DFT results

| Formula | Symmetry | Case | Method | Remark | Surface energy σ [J m-2] |
|---|---|---|---|---|---|
| AgInSiSe4 | I-4 | (001) slab | r²SCAN+rVV10 | - | 0.36 |
| Ti2GeO6 | I4_1/amd | (101) slab | r²SCAN+rVV10 | - | 1.06 |
| SbTe4 | R-3m | (10-14) slab | r²SCAN+rVV10 | - | 0.31 |
| Li3CaSbO5 | P-1 | (21-1) slab | r2SCAN | - | 0.84 |
| ordered Ta0.5Nb0.5N | P-6 | (10-12) slab | r2SCAN | - | 2.53 |
| Ta2WB2 | P4/mbm | (100) slab | r2SCAN | - | 3.93 |
| LaYNb2O2N4 | Pmc2_1 | (010) slab | r2SCAN | - | 1.18 |
| Mg4SiAs | Cmmm | (130) slab | r2SCAN | perhaps lowered by a distortion | 0.44 |
| Gd3ZnO | Pm-3m | (100) slab | r2SCAN | - | 0.97 |
| Cu2SiTe3 | Cc | (13-3) surface | r2SCAN | may be polar | 0.36 |
| Fe5CoB2 | I-4m2 | (112) surface | r2SCAN | - | 2.55 |
| ordered Sb2Te0.5Se2.5 | P2_1/m | (20-1) slab | r²SCAN+rVV10 | - | 0.27 |
| CsRbCd2Br6 | R32 | (10-11) slab | r²SCAN+rVV10 | - | 0.30 |
| Y3As2Se | Immm | (010) slab | r2SCAN | - | 0.70 |
| ordered In0.5Ga0.5S | P6_3mc | (10-13) slab | r²SCAN+rVV10 | may be polar | 0.74 |
| CaGeN2 | I-42d | (301) slab | r2SCAN | - | 1.66 |
| Ag3Au3In | Imm2 | (112) slab | r2SCAN | - | 0.79 |
| Mn2Ni8Ga3Al2Si | P4mm | (113) surface | r2SCAN | - | 1.71 |
| La2MoO6 | I4_1/acd | (112) slab | r2SCAN | - | 0.70 |
| LuPtSn | F-43m | (100) slab | LDA | - | 1.52 |
| MgHg2CdSe4 | I-42m | (001) slab | r²SCAN+rVV10 | - | 0.28 |
| ZrW2O8 | P213 | (110) surface | r2SCAN | - | 0.66 |
| LiAgAl2Te4 | I-4 | (100) slab | r²SCAN+rVV10 | - | 0.56 |
| CeOCl2 | P6_3/mmc | (0001) slab | r²SCAN+rVV10 | - | 0.12 |
| A15 Ti3Sb | - | (211) slab | r2SCAN | - | 1.56 |
| TlYSe2 | R-3m | (0001) slab | r²SCAN+rVV10 | - | 0.33 |
| ordered Ge0.5Si0.5C | P-4m2 | (001) slab | r2SCAN | may be polar | 2.49 |
| CaIn4Pb4 | I4/mmm | (001) slab | r2SCAN | - | 0.34 |
| AgSb3 | R-3m | (10-11) slab | r²SCAN+rVV10 | perhaps lowered by a distortion | 0.59 |
| Na4GaAlTa2O10 | Pmc2_1 | (110) slab | r2SCAN | - | 1.20 |
| CsCuScTe3 | Cmcm | (010) slab | r²SCAN+rVV10 | - | 0.33 |
| Te3Se3 | R3 | (02-21) slab | r²SCAN+rVV10 | - | 0.30 |